Calculated properties

[r2SCAN shifted to the HSE06 gap] BaOsTeO6 (P312): static index of refraction (electronic only) = 2.51, optical dielectric constant = 6.30, optical constant n at 589 nm = 1.90, double refraction at long wavelengths = 0.829, refractive-index anisotropy at 589 nm = 0.018, direct absorption edge (α = 1 μm⁻¹) = 1.32 eV
[r2SCAN shifted to the HSE06 gap] Nb9O21(PO4) (I-4): static index of refraction (electronic only) = 2.15, optical dielectric constant = 4.64, optical constant n at 589 nm = 2.23, double refraction at long wavelengths = 0.020, refractive-index anisotropy at 589 nm = 0.019, Abbe number (νd) = 21
[r2SCAN shifted to the HSE06 gap] BaSn(PO4)2 (C2/m): static index of refraction (electronic only) = 1.65, optical dielectric constant = 2.72, optical constant n at 589 nm = 1.66, double refraction at long wavelengths = 0.041, refractive-index anisotropy at 589 nm = 0.043, Abbe number (νd) = 68
[r2SCAN shifted to the HSE06 gap] Bi2LuO4Br (P4/mmm): static index of refraction (electronic only) = 2.28, optical dielectric constant = 5.20, optical constant n at 589 nm = 2.37, double refraction at long wavelengths = 0.075, refractive-index anisotropy at 589 nm = 0.074, direct absorption edge (α = 1 μm⁻¹) = 3.07 eV